We ran hybrid DFT (HSE06) on Nb3Si2 (P4/mbm) and found that its density of states within about 0.4 eV of the Fermi level is 0.439 states/eV per atom.

We ran DFT-PBEsol on SrYO (P-1) and found that its density of states within about 0.4 eV of the Fermi level is 0.776 states/eV per atom.